Computed values

With HSE06, we obtain for the Ca_Al-Cl_O complex in corundum (alumina) (charge +2, spin 1, about C1 symmetry, nucleus: Al with 6 O at 1.80 to 2.11 Å, 5.9 Å from the atom with the most spin) (remark: the isotropic part lacks core polarization) an isotropic ²⁷Al hyperfine coupling a of -13.2 MHz and an axial ²⁷Al hyperfine coupling b (A∥ = a + 2b) of 0.35 MHz.
With LAK on r²SCAN geometries, we obtain for an O atom (bonded to 1 Ga and 2 Zn; 3.00 Å from the defect) at an O vacancy holding one H (charge +1; as H on metal; the missing O was bonded to 2 Ga and 1 Zn; nearest metals Ga at 1.5 Å, Ga at 2.1 Å, Zn at 2.3 Å, Ga at 3.3 Å and Ga at 3.4 Å) in amorphous gallium-zinc oxide (1:1 Ga:Zn) (remark: such values missed their lab check; a learned potential made the glass; the sign means little, as η is near 1) a quadrupole coupling C_Q of ¹⁷O of 4.03 MHz.
With rev-vdW-DF2, we obtain for an ordered monolayer of the phosphonic acid C6H7O3P (R-PO(OH)2 → RPO3H* + ½ H2, R = phenyl) on bare Ni(111) surface (packing density 3.21 molecules/nm², 1 per supercell) (remark: not checked against measurements; uncertain by about 0.2 μB) a change in the ferromagnetic slab's spin moment on coating of 0.3 μB per molecule.
With r²SCAN, we obtain for zinc oxide (P6_3mc, No. 186) (wurtzite phase, tensile loading along [2-1-10] at a fixed pressure of −2 GPa, remaining stresses relaxed, stress and strain measured from the hydrostatically loaded crystal) a shortest Zn-O distance (among the unstrained crystal's neighbours, at the highest stress) of 2 Å and a longest Zn-O distance (among the unstrained crystal's neighbours, at the highest stress) of 2.06 Å.